Computed values

Cs3Rb3Bi2 (P3m1), +0.8% biaxial strain in the (0001) plane; PET-OMAD-S (machine-learned potential); volume per atom 53.2 Å3/atom
ScFe₃B₂ (P6/mmm); r2SCAN (remark: doubtful); volume per atom 10.7 Å3/atom
Cd₅SnS₅Se (P3m1); MACE-MPA-0 (machine-learned potential); C44 29.30 GPa; Poisson's ratio (Voigt–Reuss–Hill average) 0.323; polycrystalline P-wave velocity 4.161 km s⁻¹; transverse sound velocity v_t of the polycrystalline aggregate 2.127 km s⁻¹; θ_D from the mean sound velocity 253.5 K
Cr₂FeN (P6₃/mmc); r2SCAN; bulk modulus B_0 299 GPa
HfRe2S3Se2Te (Cm), -2.4% biaxial strain in the (001) plane; optB88-vdW; theoretical lowest direct band-gap energy E_dir 0.921 eV
Nb₆Mo₅Al (Immm); PET-OMat-S (machine-learned potential); bulk modulus B_0 197 GPa
InGa₂ (I4/mmm); PBEsol; E_form 0.04 eV per atom
Sn₂MgO₃ (Pmn2₁), -1% (001) biaxial strain; r2SCAN; volume per atom 18.9 Å3/atom